Within r2SCAN+rVV10, a cubic scandium trialuminide (110)/cubic beryllium sulfide (110) stack is found to have a shortest distance across of 2.43 Å and an interface dipole of -1.00 eV. Within r2SCAN+rVV10, P63/mmc Nb2GaC(0001) on Fm-3m GeTe(111) is found to have a shortest distance across of 2.69 Å and an interface dipole of 0.607 eV. P63/mmc V2AlC(0001) on F-43m BAs(110) was studied in r2SCAN+rVV10, where its shortest distance across equals 2.10 Å and its interface dipole equals 0.197 eV. a hexagonal tungsten mononitride (10-12)/cubic calcium sulfide (100) stack was studied in r2SCAN+rVV10, where its shortest distance across equals 2.41 Å and its interface dipole equals 1.53 eV. Within r2SCAN+rVV10, a rhombohedral bismuth(01-12)/hexagonal aluminum nitride (10-10) stack is found to have a shortest distance across of 2.61 Å and an interface dipole of -0.266 eV. I4/mcm CuAl2(110) on P3121 AlPO4(0001) was studied in r2SCAN+rVV10, where its shortest distance across equals 1.82 Å and its interface dipole equals -1.25 eV. a rock-salt terbium arsenide (100)/cubic sodium chloride (100) stack was studied in r2SCAN+rVV10, where its shortest distance across equals 3.22 Å and its interface dipole equals 0.323 eV. Within r2SCAN+rVV10, a hexagonal boron nitride (0001)/cubic boron arsenide (111)B stack is found to have a shortest distance across of 3.52 Å. a body-centered tetragonal indium(110)/β-YSF(0001) stack was studied in r2SCAN+rVV10, where its shortest distance across equals 2.48 Å and its interface dipole equals -0.317 eV. a hexagonal zirconium diboride (10-11)/rock-salt magnesium oxide (100) stack was studied in r2SCAN+rVV10, where its shortest distance across equals 2.37 Å and its interface dipole equals 1.56 eV. a hexagonal niobium nitride (10-11)/cubic lithium selenide (111) stack, coincidence cell 4 was studied in r2SCAN+rVV10, where its shortest distance across equals 2.04 Å and its interface dipole equals 2.13 eV. Within r2SCAN+rVV10, an orthorhombic antiperovskite Ba$_3$GeO(010)/cubic gallium phosphide (100) stack is found to have a shortest distance across of 1.87 Å and an interface dipole of -4.29 eV.